Simulation summary

## Ta6CN5 (space group Amm2)
r2SCAN meta-GGA results
density of states within about 0.4 eV of the Fermi level: 0.126 states/eV per atom
energy of mixing from TaN and TaC in the P-62m structure: -53.68 meV/atom

## Ti2TaSr3O9 (space group P-3m1), neutral tantalum on the strontium site (site 1 of 2), 45 atoms per supercell
N12 results
density of states within about 0.4 eV of the Fermi level: 0.252 states/eV per atom

## Al2Ti5C3 MAX phase, magnesium at the aluminum position, sublattice concentration 1/8
HISS results
density of states within about 0.4 eV of the Fermi level: 0.247 states/eV per atom

## strontium iron niobate (space group Fm-3m), cadmium at the iron position, sublattice concentration 1/4
r2SCAN meta-GGA results
density of states within about 0.4 eV of the Fermi level: 0.134 states/eV per atom
spin polarisation near the Fermi level: 60.85 %
net spin moment of the cell: 14.35 μB
largest spin moment on one atom: 4.010 μB

## In3AgTi4 (space group Fmmm), zinc at the indium position (next to 4 Ag and 8 Ti), sublattice concentration 1/12
DFT (PBEsol) results
density of states within about 0.4 eV of the Fermi level: 1.029 states/eV per atom

## delta′-dititanium nitride, aluminum at the titanium position, with 25% aluminum
r2SCAN meta-GGA results
density of states within about 0.4 eV of the Fermi level: 0.438 states/eV per atom

## CuPt2Mo4Nb (space group P-4m2), silver at the copper position, sublattice concentration 1/4
DFT (PBEsol) results
density of states within about 0.4 eV of the Fermi level: 0.765 states/eV per atom

## Ni5Ti5Ge6 (space group Pm), neutral germanium on the nickel site (site 2 of 4), 32 atoms per supercell
r2SCAN meta-GGA results
density of states within about 0.4 eV of the Fermi level: 0.564 states/eV per atom

## Nb3Te4 (space group P6_3/m), gold at the niobium position, with 8.33% gold
HSE06 hybrid DFT results
density of states within about 0.4 eV of the Fermi level: 0.240 states/eV per atom

## TaTiGe (space group I4/mmm), niobium at the tantalum position, sublattice concentration 1/10
AM05 results
density of states within about 0.4 eV of the Fermi level: 0.632 states/eV per atom

## Al3Pt4ScLa2 (space group P-4m2)
HSEsol results
density of states within about 0.4 eV of the Fermi level: 0.552 states/eV per atom

## AuPtCa2N (space group P4/mmm), neutral platinum on the gold site, 30 atoms per supercell
r2SCAN+SOC results
density of states within about 0.4 eV of the Fermi level: 0.392 states/eV per atom

## CrMoC (space group P3m1), neutral chromium vacancy, 27 atoms per supercell
DFT (PBEsol) results
density of states within about 0.4 eV of the Fermi level: 0.662 states/eV per atom

## Nb6IrSn (space group Pm-3), Zn substituting for Sn, 1 in 4
r2SCAN meta-GGA results
density of states within about 0.4 eV of the Fermi level: 0.948 states/eV per atom

## SnNbK2O6 (space group Fm-3m), neutral tin vacancy, 40 atoms per supercell
r2SCAN+rVV10 results
density of states within about 0.4 eV of the Fermi level: 0.329 states/eV per atom

## Pd3As (space group P1)
r2SCAN+rVV10 results
density of states within about 0.4 eV of the Fermi level: 0.411 states/eV per atom

## Sc2TiGa9 (space group P4/mmm), neutral Ga vacancy (site 2 of 4), 24-atom cell
HISS results
density of states within about 0.4 eV of the Fermi level: 0.278 states/eV per atom

## Ta2WMo (space group Fm-3m), V substituting for Mo, 1 in 8
optB88-vdW results
density of states within about 0.4 eV of the Fermi level: 0.809 states/eV per atom

## TaTi2Sc3N6 (space group C2/m), niobium at the titanium position, sublattice concentration 1/6
HSE06 hybrid DFT results
density of states within about 0.4 eV of the Fermi level: 0.262 states/eV per atom

## Ni4Co2FeMn (space group P4mm)
r2SCAN meta-GGA results
density of states within about 0.4 eV of the Fermi level: 0.713 states/eV per atom
spin polarisation near the Fermi level: -54.53 %
largest spin moment on one atom: 3.564 μB

## Sn6Mn6Mg (space group P6/mmm), silicon at the tin position (site 1 of 3), with 16.7% silicon
r2SCAN meta-GGA results
density of states within about 0.4 eV of the Fermi level: 0.486 states/eV per atom
spin polarisation near the Fermi level: -15.02 %
largest spin moment on one atom: 2.662 μB

## Nb2ZrN3 (space group R32), neutral zirconium on the niobium site (site 2 of 2), 48 atoms per supercell
DFT (PBEsol) results
density of states within about 0.4 eV of the Fermi level: 0.334 states/eV per atom

## TiIrCoAl (space group F-43m), Ru substituting for Ir, 1 in 8
r2SCAN+rVV10 results
density of states within about 0.4 eV of the Fermi level: 0.282 states/eV per atom
spin polarisation near the Fermi level: 93.13 %
net spin moment of the cell: 7 μB
largest spin moment on one atom: 1.253 μB

## Fe2TiSr3O9 (space group P-3m1), neutral strontium vacancy (site 1 of 2), 45 atoms per supercell
HSE06 hybrid DFT results
density of states within about 0.4 eV of the Fermi level: 0.106 states/eV per atom
spin polarisation near the Fermi level: 47.11 %
net spin moment of the cell: 22 μB
largest spin moment on one atom: 3.434 μB